Relaxed structures from a DFT study of randomly placed Ar atoms on Rh sites in Rh (Fm-3m); 5.8 per 100 lattice sites

They can include metastable forms, forms that only their symmetry keeps from distorting, and reference structures, such as a clean host or a free molecule. Many lattices were held, and may come from another functional. Learned potentials proposed many of the starting structures, and made any amorphous part.

A periodic cell (12 Ar and 196 Rh atoms), relaxed in PBEsol with the lattice free:
208
Lattice="3.813 -9.5218 9.516 3.8239 -7.6361 -11.4421 13.3463 5.7114 -0.002" pbc="T T T"
Rh 9.696 -3.947 -9.653
Rh 5.693 -7.643 -9.565
Rh 7.612 -5.776 -9.61
Rh 11.509 -5.761 -9.558
Rh 13.377 -3.895 -9.479
Rh 17.163 -3.827 -9.527
Rh 15.326 -1.923 -9.454
Rh 9.474 -9.513 -7.681
Rh 11.505 -7.681 -7.693
Rh 7.556 -7.601 -7.724
Rh 5.653 -5.784 -7.661
Rh 17.165 -5.754 -7.65
Rh 9.616 -5.716 -7.713
Rh 13.332 -1.931 -7.65
Rh 5.724 -9.543 -7.616
Rh 3.805 -7.653 -7.61
Rh 13.376 -5.764 -7.625
Rh 11.509 -3.895 -7.648
Ar 7.607 -3.78 -7.642
Rh 15.273 -3.849 -7.649
Rh 15.276 -0.013 -7.581
Rh 5.726 -11.529 -5.819
Rh 7.622 -9.591 -5.785
Rh 5.721 -7.61 -5.794
Rh 17.188 -7.627 -5.772
Rh 17.128 -3.857 -5.79
Rh 15.25 -1.983 -5.756
Rh 9.493 -11.438 -5.669
Rh 13.348 -7.663 -5.744
Ar 9.414 -7.5 -5.744
Rh 3.838 -5.732 -5.742
Rh 7.52 -5.709 -5.691
Rh 11.535 -5.709 -5.713
Rh 15.265 -5.738 -5.731
Rh 5.645 -3.805 -5.656
Rh 13.379 -3.846 -5.742
Rh 11.538 -1.949 -5.686
Rh 13.345 -0.025 -5.748
Rh 11.366 -9.409 -5.63
Rh 9.613 -3.94 -5.617
Rh 7.536 -1.833 -5.55
Rh 15.286 -11.457 -3.864
Rh 17.187 -9.486 -3.916
Rh 19.088 -7.621 -3.852
Rh 7.614 -3.878 -3.881
Rh 9.607 -1.92 -3.911
Rh 9.528 -13.388 -3.822
Rh 7.665 -11.527 -3.83
Ar 5.787 -9.584 -3.839
Rh 9.479 -9.571 -3.767
Rh 13.365 -9.488 -3.794
Rh 3.81 -7.636 -3.83
Rh 11.493 -7.607 -3.788
Rh 15.263 -7.639 -3.816
Rh 17.131 -5.792 -3.85
Rh 5.674 -5.75 -3.81
Rh 13.377 -5.731 -3.825
Rh 11.462 -3.849 -3.802
Rh 15.31 -3.831 -3.849
Rh 3.836 -3.747 -3.803
Rh 13.327 -2.006 -3.81
Rh 5.639 -1.863 -3.824
Rh 11.468 -0.001 -3.832
Rh 7.604 0.065 -3.825
Rh 13.296 1.978 -3.828
Rh 11.374 -11.446 -3.728
Rh 7.606 -7.576 -3.722
Rh 9.555 -5.679 -3.715
Ar 15.179 0.044 -3.616
Rh 11.436 -13.447 -1.978
Rh 15.271 -13.417 -1.98
Rh 13.474 -11.463 -2.022
Rh 15.273 -9.554 -1.995
Rh 11.431 -9.473 -1.974
Rh 17.239 -7.676 -2.003
Rh 15.27 -5.673 -1.989
Rh 9.499 -15.278 -1.931
Rh 7.615 -13.363 -1.933
Rh 5.739 -11.505 -1.865
Rh 9.453 -11.469 -1.945
Ar 17.308 -11.494 -1.928
Rh 20.95 -11.447 -1.93
Rh 19.129 -9.488 -1.941
Rh 9.534 -7.612 -1.915
Rh 13.321 -7.604 -1.946
Rh 3.942 -5.728 -1.906
Rh 7.622 -5.67 -1.876
Rh 11.467 -5.749 -1.899
Rh 9.61 -3.873 -1.883
Rh 13.328 -3.852 -1.911
Rh 17.151 -3.852 -1.868
Rh 5.678 -3.836 -1.898
Rh 1.923 -3.613 -1.903
Rh 15.26 -2.102 -1.928
Ar 7.676 -1.961 -1.92
Rh 3.846 -1.859 -1.895
Rh 11.414 -1.93 -1.925
Rh 9.608 0.044 -1.912
Rh 13.192 -0.025 -1.911
Rh 5.67 0.058 -1.911
Rh 11.457 1.928 -1.919
Rh 13.324 3.825 -1.921
Rh 7.683 -9.509 -1.833
Rh 5.73 -7.584 -1.844
Ar 15.232 -0.005 -0.194
Rh 9.407 -13.419 -0.077
Ar 11.503 -11.469 -0.063
Rh 13.447 -9.412 -0.086
Rh 7.601 -15.265 -0.014
Rh 7.656 -11.436 -0.005
Rh 15.256 -11.406 -0.036
Rh 5.737 -9.554 -0.015
Rh 17.239 -9.554 0.031
Rh 9.492 -9.472 0.016
Rh 3.872 -7.698 0.001
Rh 11.473 -7.659 -0.007
Rh 7.616 -7.617 -0.009
Rh 19.058 -7.635 0.005
Ar 15.402 -7.529 -0.021
Rh 5.701 -5.711 0.027
Rh 9.558 -5.719 0.002
Rh 13.307 -5.699 -0.003
Rh 17.24 -5.67 0.008
Rh 11.459 -3.831 -0.006
Rh 15.249 -3.842 0.017
Rh 3.834 -3.735 -0.005
Rh 13.301 -1.98 -0.014
Rh 1.879 -1.9 0.012
Rh 5.673 -1.881 0.046
Rh 9.627 -1.923 0.039
Rh 3.796 0.001 -0.013
Rh 7.642 0.039 0.012
Rh 11.472 -0.006 0.006
Rh 5.718 1.859 -0.025
Rh 9.565 1.921 -0.014
Rh 13.303 1.958 0.005
Rh 11.49 3.762 -0.006
Rh 7.636 -3.863 0.099
Rh 5.639 -3.817 1.84
Rh 7.64 -1.836 1.803
Rh 7.645 -13.342 1.896
Rh 5.743 -11.417 1.91
Rh 7.608 -9.502 1.912
Rh 15.312 -9.529 1.92
Rh 13.315 -7.659 1.938
Rh 5.723 -7.634 1.902
Rh 9.515 -7.608 1.887
Rh 7.627 -5.777 1.856
Rh 3.824 -5.734 1.922
Rh 11.464 -5.743 1.903
Rh 1.902 -3.773 1.944
Rh 9.62 -3.828 1.862
Rh 13.368 -3.832 1.889
Rh 17.176 -3.816 1.904
Rh 15.25 -1.955 1.936
Rh 3.775 -1.899 1.901
Rh 11.482 -1.915 1.901
Rh 5.719 0.009 1.903
Rh 9.577 0.016 1.853
Rh 13.325 -0.007 1.929
Rh 11.453 1.903 1.906
Rh 9.412 -11.352 1.976
Ar 13.256 -11.383 1.975
Rh 11.334 -9.414 1.953
Rh 17.247 -7.615 1.979
Rh 15.263 -5.659 1.968
Rh 9.583 -5.821 3.74
Rh 11.504 -3.816 3.74
Rh 9.622 -1.789 3.725
Rh 15.257 -0.027 3.748
Rh 5.749 -13.292 3.773
Rh 7.6 -11.407 3.808
Rh 5.703 -9.511 3.812
Rh 9.489 -9.482 3.837
Rh 3.804 -7.635 3.791
Rh 7.603 -7.59 3.795
Rh 11.448 -7.611 3.818
Rh 15.272 -7.618 3.766
Rh 5.665 -5.774 3.802
Rh 13.361 -5.72 3.794
Rh 17.175 -5.703 3.792
Rh 3.839 -3.832 3.792
Rh 15.266 -3.805 3.816
Ar 7.599 -3.725 3.799
Rh 13.342 -1.912 3.792
Rh 11.454 0.02 3.8
Rh 13.356 -9.443 3.886
Ar 9.44 -3.854 5.644
Rh 5.724 -11.414 5.687
Rh 7.598 -9.492 5.721
Rh 5.689 -7.639 5.704
Rh 9.522 -7.582 5.71
Rh 13.377 -7.618 5.704
Rh 11.495 -5.763 5.702
Rh 3.802 -5.735 5.695
Rh 15.257 -5.698 5.675
Rh 13.323 -3.812 5.716
Rh 17.173 -3.806 5.697
Rh 11.483 -1.858 5.692
Rh 15.256 -1.91 5.677
Rh 7.533 -5.84 5.76
Rh 13.352 -5.775 7.537
Rh 15.305 -3.798 7.52
Rh 5.69 -9.528 7.612
Rh 11.457 -7.668 7.603
Rh 3.801 -7.625 7.597
Rh 7.577 -7.64 7.617
Rh 9.529 -5.786 7.647

A periodic cell (12 Ar and 196 Rh atoms), relaxed in PBEsol with the lattice free:
208
Lattice="3.8091 -7.6244 -11.4386 -11.4566 3.8139 -7.6364 7.6215 11.4236 -3.8029" pbc="T T T"
Rh -0.001 7.604 -22.819
Rh -1.785 3.793 -20.939
Rh 0.03 5.71 -20.942
Rh -1.821 1.777 -19.122
Ar -4.064 3.802 -19.078
Rh 0.077 3.818 -19.104
Rh 1.918 5.722 -19.075
Rh -1.848 5.842 -19.123
Rh 0.045 7.595 -19.122
Rh -5.674 -1.953 -18.952
Rh -3.741 0 -19.01
Ar -2.044 3.823 -17.316
Rh -5.689 -3.817 -17.152
Rh -5.741 -0.026 -17.154
Rh 0.042 1.86 -17.159
Rh 3.706 1.919 -17.234
Rh 1.857 3.813 -17.151
Rh 5.637 3.905 -17.219
Rh 3.787 5.702 -17.153
Rh 0.037 5.799 -17.153
Ar -0.087 9.441 -17.202
Rh -7.626 -1.9 -17.141
Rh -3.774 -1.906 -17.143
Rh -1.881 0.028 -17.133
Rh -3.864 1.769 -17.06
Rh -3.908 5.857 -17.08
Rh -1.979 7.549 -17.13
Rh 1.978 7.571 -17.147
Rh -3.777 -3.817 -15.261
Rh -5.655 -1.924 -15.293
Rh 1.863 -1.855 -15.291
Rh -7.631 0.031 -15.284
Rh -0.035 -0.019 -15.263
Rh 1.881 1.918 -15.254
Ar 5.715 1.996 -15.267
Ar -0.014 -3.85 -15.204
Rh -1.954 -1.865 -15.239
Rh -3.813 -0.028 -15.215
Rh 3.697 -0.038 -15.236
Rh -5.717 1.863 -15.21
Rh -1.903 1.865 -15.184
Rh -3.854 3.813 -15.17
Rh 0.018 3.812 -15.207
Rh 3.713 3.883 -15.245
Rh 7.71 3.889 -15.189
Rh 1.873 5.725 -15.233
Rh 5.707 5.688 -15.231
Rh -1.912 5.756 -15.188
Rh -3.84 7.64 -15.216
Rh -0.001 7.562 -15.172
Rh 3.797 7.596 -15.22
Rh -1.978 9.529 -15.188
Rh 1.953 9.498 -15.199
Rh 5.674 -0.049 -13.494
Rh 3.674 -1.901 -13.386
Rh 1.828 0.016 -13.371
Rh -5.752 3.815 -13.351
Rh -1.931 3.81 -13.372
Rh -0.007 9.542 -13.37
Rh 0.024 -5.818 -13.277
Rh -1.983 -3.82 -13.283
Rh 1.859 -3.758 -13.264
Rh -3.846 -1.915 -13.337
Rh -0.031 -1.847 -13.266
Rh -5.666 0.002 -13.331
Rh -1.905 -0.015 -13.318
Rh -7.558 1.788 -13.299
Rh -3.795 1.901 -13.339
Rh -0.009 1.904 -13.337
Rh 3.718 1.958 -13.332
Rh 7.701 1.97 -13.323
Rh 1.873 3.819 -13.324
Rh 5.689 3.896 -13.278
Rh 9.566 3.853 -13.315
Rh -3.813 5.714 -13.336
Rh -0.015 5.706 -13.325
Rh 3.779 5.719 -13.327
Rh 7.58 5.741 -13.315
Rh -5.683 7.614 -13.339
Rh -1.92 7.63 -13.331
Rh 1.898 7.612 -13.332
Rh 5.677 7.613 -13.331
Rh -3.846 9.493 -13.341
Rh 3.814 9.501 -13.323
Rh -1.978 11.382 -13.333
Rh -0.051 -3.814 -11.45
Rh -5.651 1.897 -11.495
Rh -7.551 3.835 -11.453
Rh -3.806 3.812 -11.455
Rh 9.44 5.732 -11.473
Rh -0.024 7.616 -11.454
Rh -1.908 9.507 -11.457
Rh 5.74 -2.078 -11.392
Rh -1.933 -1.907 -11.439
Rh 1.83 -1.911 -11.396
Rh -7.623 -0.03 -11.443
Rh -3.796 -0.013 -11.434
Rh -0.007 0.017 -11.414
Ar 4.061 -0.013 -11.429
Rh -9.583 1.863 -11.416
Rh -1.921 1.91 -11.441
Rh 1.844 1.938 -11.423
Rh 5.694 2.108 -11.44
Rh -0.034 3.814 -11.448
Rh 3.752 3.816 -11.433
Rh 7.635 3.813 -11.427
Rh -5.692 5.711 -11.449
Rh -1.902 5.697 -11.448
Rh 1.883 5.703 -11.433
Rh 5.7 5.721 -11.425
Rh -3.805 7.604 -11.441
Rh 3.781 7.606 -11.429
Rh 7.585 7.615 -11.436
Rh -5.608 9.518 -11.381
Rh 1.887 9.504 -11.444
Rh -3.775 11.44 -11.411
Rh -0.022 11.358 -11.398
Rh -1.954 13.343 -11.395
Rh 1.871 -5.693 -11.341
Rh 3.727 -3.735 -11.283
Rh -0.024 1.897 -9.554
Rh -9.552 3.839 -9.566
Rh -3.8 5.709 -9.557
Rh -0.043 5.704 -9.575
Rh -5.71 7.573 -9.551
Rh -1.932 7.589 -9.566
Rh 1.851 7.613 -9.571
Rh 5.694 7.585 -9.55
Rh -7.513 9.484 -9.562
Rh -0.04 9.509 -9.564
Rh -1.894 11.424 -9.55
Rh 1.878 11.405 -9.553
Rh -0.007 13.32 -9.57
Rh 1.853 -3.8 -9.497
Rh -0.049 -1.913 -9.536
Rh -5.661 -0.071 -9.547
Rh -1.935 -0.001 -9.55
Rh 1.843 0.003 -9.471
Ar -7.556 1.903 -9.481
Rh -3.843 1.908 -9.55
Rh 3.792 1.973 -9.485
Rh -1.928 3.796 -9.546
Rh 1.862 3.817 -9.534
Rh -5.641 3.865 -9.543
Rh 5.691 3.858 -9.504
Rh -7.575 5.629 -9.536
Rh 3.792 5.708 -9.522
Rh 7.649 5.724 -9.516
Rh -3.764 9.5 -9.52
Rh 3.784 9.525 -9.528
Rh 3.789 -1.933 -9.434
Rh 5.76 0.003 -9.325
Rh 3.769 7.612 -7.806
Rh 1.852 -1.971 -7.675
Rh -0.095 0.001 -7.684
Rh 3.857 0.012 -7.692
Rh -1.936 1.893 -7.66
Rh 1.872 1.963 -7.683
Rh -0.03 3.791 -7.67
Rh -1.939 5.708 -7.669
Rh 1.806 5.701 -7.714
Rh 5.756 5.729 -7.662
Rh -3.791 7.598 -7.655
Rh -0.079 7.613 -7.708
Rh -1.927 9.532 -7.659
Rh 1.794 9.521 -7.696
Rh 5.733 9.504 -7.662
Rh 3.774 11.451 -7.655
Rh 1.828 13.279 -7.654
Rh -1.941 -1.922 -7.644
Rh -3.824 -0.039 -7.646
Rh -5.663 1.887 -7.591
Rh 5.708 1.936 -7.591
Rh -3.829 3.798 -7.618
Rh 3.79 3.805 -7.643
Rh -7.623 3.87 -7.591
Rh -5.716 5.723 -7.617
Rh 7.621 7.619 -7.631
Rh -0.042 11.432 -7.642
Ar 2.001 -0.108 -5.829
Rh -1.891 -0.026 -5.758
Rh -3.834 1.833 -5.799
Rh -5.761 3.805 -5.766
Rh -1.914 3.817 -5.835
Rh -0.059 5.707 -5.792
Rh -3.824 5.759 -5.789
Rh 1.643 7.58 -5.816
Rh 1.857 -3.735 -5.717
Rh -0.092 -1.965 -5.746
Rh -0.073 1.92 -5.723
Rh 3.877 2.005 -5.717
Rh 1.849 3.737 -5.719
Ar 3.785 5.953 -5.689
Rh -1.922 7.617 -5.743
Rh 5.918 7.628 -5.678
Ar 3.723 9.188 -5.673
Rh 7.643 9.574 -5.704
Rh 5.674 11.357 -5.698
Rh -0.15 3.87 -3.967
Rh -1.956 1.828 -3.893
Rh 1.98 1.832 -3.936
Rh 1.81 5.756 -3.868
Rh -0.043 -0.044 -3.834
Rh 3.897 3.783 -3.833
Rh 5.813 9.537 -3.72
Rh 3.94 7.577 -3.564
Ar -0.009 2.037 -1.97
Ar 1.905 3.831 -1.97

A periodic cell (12 Ar and 196 Rh atoms), relaxed in PBEsol with the lattice free:
208
Lattice="-0.01 7.6318 11.4706 -0.0096 -11.4218 7.6298 15.2246 0.0028 -0.0151" pbc="T T T"
Ar 11.282 -1.887 1.84
Rh 3.832 -1.902 1.896
Rh 7.634 -1.9 1.91
Rh 15.186 -1.88 1.881
Rh 1.905 0.011 1.883
Rh 5.7 -0.035 1.902
Rh 13.36 0.031 1.87
Rh 9.447 0.089 1.907
Rh 15.211 -3.858 3.722
Rh 1.964 -1.891 3.714
Rh 5.716 -5.678 3.787
Rh 9.518 -5.704 3.816
Rh 3.819 -3.787 3.793
Rh 7.605 -3.786 3.798
Rh 11.413 -3.83 3.845
Rh 5.7 -1.894 3.797
Rh 13.31 -1.894 3.777
Rh 3.83 -0.008 3.819
Rh -0.001 0.11 3.751
Rh 1.975 1.84 3.818
Rh 13.23 1.862 3.787
Rh 9.456 -1.883 3.88
Rh 7.59 -0.018 3.854
Rh 11.391 0.052 3.878
Rh 5.701 1.887 3.862
Rh 9.486 1.857 3.882
Rh 5.712 -7.62 5.532
Rh 3.794 -5.702 5.512
Rh 1.85 -7.625 5.644
Rh 1.881 -3.843 5.62
Rh 9.571 -7.613 5.659
Rh 13.328 -7.621 5.669
Rh 7.623 -5.658 5.659
Rh 11.41 -5.716 5.683
Rh 15.204 -5.683 5.7
Rh 5.747 -3.781 5.661
Rh 9.51 -3.786 5.689
Rh 13.283 -3.841 5.686
Rh 3.788 -1.86 5.667
Rh 7.598 -1.887 5.729
Rh 11.447 -1.907 5.673
Ar 0.08 -1.849 5.676
Rh 5.708 -0.006 5.722
Rh 13.259 0.057 5.702
Rh 3.824 1.915 5.747
Rh 7.598 1.911 5.747
Rh 11.383 1.938 5.737
Rh 9.502 -0.001 5.779
Rh 1.983 0.071 5.769
Rh 0.009 1.812 5.78
Rh 1.991 3.82 5.79
Rh 5.696 3.804 5.763
Rh 13.245 3.832 5.786
Rh 9.55 -9.632 7.52
Rh 0.008 -7.691 7.545
Rh 11.437 -7.621 7.502
Rh 13.277 -5.725 7.547
Rh 9.55 -5.587 7.543
Rh 15.211 3.763 7.514
Rh -0.004 -11.397 7.64
Rh 5.677 -9.672 7.612
Rh 1.906 -9.534 7.583
Rh 13.31 -9.517 7.576
Ar 4.091 -7.372 7.603
Rh 1.783 -5.778 7.592
Rh 5.828 -5.58 7.634
Rh 0.009 -3.836 7.636
Rh 7.6 -3.798 7.628
Rh 11.436 -3.809 7.579
Rh 1.922 -1.909 7.638
Rh 5.74 -1.876 7.63
Rh 9.514 -1.941 7.569
Rh 13.274 -1.92 7.635
Rh 3.883 -0.019 7.601
Rh 7.557 0.013 7.6
Rh 11.463 0.024 7.59
Rh 15.187 0.047 7.628
Rh 5.714 1.913 7.649
Rh 13.32 1.92 7.613
Rh 1.934 1.966 7.611
Rh 9.478 1.964 7.589
Rh 7.598 3.825 7.64
Rh 11.383 3.846 7.615
Ar 7.537 -7.705 7.675
Ar 3.669 -3.959 7.654
Rh 3.839 3.816 7.662
Rh -0.003 -9.536 9.45
Rh 13.131 -7.677 9.447
Rh 11.416 -9.616 9.501
Rh 2.026 -7.716 9.469
Ar 9.471 -7.556 9.489
Rh 11.478 -5.633 9.523
Rh 9.506 -3.796 9.541
Rh 13.306 -3.801 9.53
Rh 11.456 -2.026 9.465
Rh 15.136 -1.981 9.503
Rh 13.38 0.016 9.47
Rh 11.457 2.029 9.45
Rh 15.17 2.019 9.537
Rh 9.493 3.806 9.525
Rh 13.279 3.822 9.536
Ar 0.091 5.672 9.482
Rh 7.587 5.71 9.539
Rh 3.823 -9.579 9.57
Rh 7.517 -9.639 9.634
Rh 7.544 -5.566 9.632
Rh 5.72 -3.771 9.632
Rh 3.856 -1.886 9.599
Rh 7.565 -1.933 9.557
Ar 1.865 0 9.605
Rh 5.707 0.015 9.566
Ar 9.555 -0.01 9.6
Rh 3.877 1.954 9.563
Rh 7.55 1.977 9.553
Rh 1.977 3.726 9.572
Rh 5.697 3.849 9.554
Rh 3.779 5.714 9.562
Rh 11.432 5.721 9.564
Rh 5.711 -7.605 9.75
Ar 0.018 -5.865 9.678
Rh 1.864 -3.724 9.656
Rh 3.771 -5.688 9.757
Rh 13.35 1.977 11.45
Rh 11.403 3.747 11.392
Rh 9.425 5.73 11.375
Rh 13.328 5.748 11.433
Ar 15.181 -7.683 11.512
Rh 3.76 -7.632 11.469
Rh 7.549 -7.601 11.541
Rh 11.459 -7.599 11.497
Rh 5.703 -5.683 11.536
Rh 9.498 -5.644 11.54
Rh 13.174 -5.625 11.525
Rh 7.581 -3.793 11.519
Rh 11.377 -3.754 11.465
Rh 3.816 -3.749 11.487
Rh 15.207 -3.746 11.54
Rh 9.434 -2.012 11.527
Rh 5.706 -1.876 11.495
Rh 13.339 -1.941 11.455
Rh 3.869 0.032 11.536
Rh 7.549 0.023 11.53
Ar 11.403 0.026 11.46
Rh 15.11 0.013 11.519
Rh 5.706 1.935 11.474
Rh 1.913 1.968 11.529
Rh 9.419 2.045 11.511
Rh 0 3.773 11.52
Rh 3.813 3.825 11.476
Rh 7.57 3.85 11.462
Rh 1.957 5.726 11.528
Rh 5.699 5.726 11.471
Rh 1.984 -5.629 11.593
Rh 1.89 -1.924 11.556
Rh 9.484 -7.597 13.323
Rh 1.897 0.021 13.343
Rh 3.825 -5.682 13.405
Rh 7.588 -5.694 13.401
Rh 11.366 -5.687 13.382
Rh 1.899 -3.772 13.411
Rh 5.698 -3.782 13.392
Rh 9.483 -3.793 13.403
Rh 13.292 -3.778 13.372
Rh 3.797 -1.884 13.381
Rh 7.591 -1.895 13.391
Rh 11.39 -1.947 13.424
Rh 15.201 -1.864 13.369
Rh 5.708 0.029 13.396
Rh 9.425 0.027 13.417
Rh 13.332 0.018 13.436
Rh -0.01 1.892 13.372
Rh 3.803 1.925 13.367
Rh 7.579 1.934 13.379
Rh 11.394 2.022 13.414
Rh 1.902 3.835 13.371
Rh 5.702 3.836 13.365
Rh 9.423 3.788 13.397
Rh 13.353 3.794 13.363
Rh -0.015 -5.631 13.459
Rh 1.968 -5.691 15.218
Rh 13.242 -5.679 15.222
Rh 15.203 -3.714 15.228
Rh 3.779 0.001 15.248
Rh 11.407 0.013 15.218
Rh 1.868 1.913 15.242
Rh 5.692 -5.699 15.283
Rh 9.49 -5.693 15.272
Rh 3.808 -3.797 15.274
Rh 7.585 -3.816 15.272
Rh 11.391 -3.801 15.287
Rh 1.897 -1.886 15.271
Rh 5.693 -1.91 15.26
Rh 9.492 -1.896 15.265
Rh 13.295 -1.891 15.266
Rh 7.596 0.023 15.287
Rh 15.202 0.016 15.254
Rh 13.304 1.924 15.262
Rh 9.487 -3.818 17.145
Rh 7.586 -1.951 17.103
Rh 3.799 -1.92 17.131
Rh 11.4 -1.881 17.131
Rh 5.684 -3.814 17.167
Rh 13.269 -3.757 17.153
Rh 1.944 -3.744 17.179
Rh -0.015 -1.937 17.157
Rh 11.409 -3.756 18.998
Rh 3.781 -3.786 19.084
Rh 7.589 -3.786 19.071
